Calculated properties

hexagonal Sc (No. 194) | r2SCAN meta-GGA | Sc 3d PDOS at EF (states/eV/Sc atom) 0.92
orthorhombic MgIrPtB (No. 38) | r2SCAN meta-GGA | reflectance (λ = 450 nm) 44 % | reflectance (λ = 550 nm) 52 % | reflectance (λ = 633 nm) 57 % | reflectance (λ = 650 nm) 56 %